DFT results

According to r2SCAN+rVV10, benzotriazole adsorbed on α-cristobalite SiO2(101) with 2.4 OSiMe3 and 2.4 OH per nm² (intact molecule, surface coverage 0.61 nm^-2) (remark: not checked against measurements; distant slab atoms move, so it may depend on the cell's size; one of several forms of this termination) has an adsorption energy (negative if bound) of -1.04 eV. According to DFT (r2SCAN), a Ga atom (bonded to 4 O; to 5 O without the defect; 2.10 Å from the defect) at an O vacancy (charge 0; the missing O was bonded to 2 Ga and 1 Zn; nearest metals Ga at 1.4 Å, Zn at 1.4 Å, Ga at 2.1 Å, Zn at 3.5 Å and Zn at 3.6 Å) in amorphous InGaZnO4 generated with a cooling rate of 3 K/ps (remark: not checked against measurements; a learned potential made the glass; with the core hole its sign may differ) has an initial-state Ga 1s binding-energy shift (relative to its element's mean in the defect-free film) of 0.13 eV and an initial-state Ga 1s binding-energy shift (relative to the same atom without the defect) of 0.19 eV. According to r2SCAN on HSE06 geometries, the Ga_Si–V_Si pair in Si-I (charge 0, spin 1/2, about Cs symmetry, nucleus: Si with 3 Si at 2.37 to 2.44 Å, 3.73 Å from the atom with the most spin, mean of 2 alike) (remark: the isotropic part lacks core polarization) has an isotropic ²⁹Si hyperfine coupling a of -69.9 MHz and an axial ²⁹Si hyperfine coupling b (A∥ = a + 2b) of -4.15 MHz. At the r2SCAN+rVV10 level, initially bare Ru(0001), after adsorbing 23.8 O per nm² (0.76 nm² cell) (remark: a rebuilt layer, which a real surface needn't reach; r2SCAN+rVV10's magnetism here may be an artefact) shows a number of broken back bonds in the cell of 30. According to r2SCAN with HSE06 band edges, the point defect Pt_C in 4H-SiC (Wyckoff 2a site with 4 Si neighbours, mean distance 1.89 Å, under the most favourable growth conditions, Δμ_Pt = -0.93 eV and Δμ_C = -0.14 eV relative to the elemental phases) (remark: not converged with the cell's size; not checked against measurements) has a formation energy with Fermi level at valence band top (charge +2) of 1.52 eV, a formation energy with Fermi level at valence band top (charge +1) of 3.61 eV, a formation energy with Fermi level at valence band top (charge 0) of 5.99 eV, a formation energy with Fermi level at valence band top (charge -1) of 9.20 eV, a formation energy with Fermi level at valence band top (charge -2) of 12.87 eV and a formation energy with Fermi level in mid gap of 4.66 eV. According to r2SCAN + T-matrix and Boltzmann transport, As on O's site in monoclinic HfO2 [P21/c] (threefold O site, charge -1, As relaxed off the site, no free-carrier scattering, 1e20 defects/cm³, averaged over directions) (remark: this method missed its lab check on dopants that give free carriers; the defect's scattering is probably a little low; the host's anharmonic force constants fit less well than usual) has a lattice thermal conductivity at 200 K of 13.1 W/(m K), a lattice thermal conductivity at 400 K of 7.45 W/(m K) and a lattice thermal conductivity at 600 K of 5.39 W/(m K). According to a mean-field microkinetic model on RPBE//rev-vdW-DF2 (worse than guessing on published processes), the MoSi2 film grown by thermal ALD from sequential MoF6 and SiH3N(CH3)2 exposures, in that order, on Si-terminated tetragonal-phase MoSi2(112) (doses: 10 Pa for 2 s then 100 Pa for 10 s, with 5 s purges) (remark: this model missed its lab check; some by-products' volatility is assumed; saturation is unsure, as dense layers rebuild the surface; no growth of MoSi2; that may be false, as this functional puts deposition too far uphill; not yet steady) has a net Mo growth per cycle (100 °C) of 0.00 atoms/nm², a net Si growth per cycle (100 °C) of -0.025 atoms/nm², a net Mo growth per cycle (200 °C) of 0.00 atoms/nm², a net Si growth per cycle (200 °C) of 0.00 atoms/nm², a net Mo growth per cycle (300 °C) of 0.00 atoms/nm² and a net Si growth per cycle (300 °C) of -0.078 atoms/nm².